First-principles data

[PET-OMat-S (machine-learned potential)] La4Ga3Si5 (Cm), on the lattice of Sc4Ga3Si5: lowest optical phonon at the zone centre (negative if imaginary) = 15.90 cm⁻¹